Task: estimate the r²SCAN ΔSCF on r²SCAN+rVV10 geometries result for an N atom (bonded to 3 C, and to Hf of the surface) of intact adsorbed NMe3 on hydroxylated monoclinic HfO2(-111), with 2.3 terminal OH and 2.3 bridging OH per nm² (coverage 0.76 per nm²) (remark: not checked against measurements).
Answer: core-level N 1s binding-energy shift (relative to N bonded to 3 C in gaseous NMe3) 0.07 eV, initial-state part of the N 1s shift (relative to N bonded to 3 C in gaseous NMe3) 1.59 eV and final-state (screening) part of the N 1s shift (relative to N bonded to 3 C in gaseous NMe3) -1.52 eV

Q: What does PBEsol ΔSCF on r²SCAN+rVV10 geometries give for an N atom (in a molecule with no bond to the surface; bonded to H and 2 C; accepting an H bond from O) of intact adsorbed HNMe2 on a-SiO2 with OH coverage of 4.1 nm⁻² (θ = 0.69 nm⁻²) (remark: not checked against measurements; one small patch, and a learned potential made the glass; the surface is metastable, as it has a lower form; at best metastable, as a reacted form is lower)?
A: The core-level N 1s binding-energy shift (relative to N bonded to H and 2 C in gaseous HNMe2) is 0.98 eV.